Simulation summary

crystal & space group & functional & bulk modulus B0 [GPa] \\
\hline
Sr4Fe3IrO12 & P4/m & r²SCAN+U & 161 \\
RbAgSb2S4 & C2/c & r²SCAN+rVV10 & 21 \\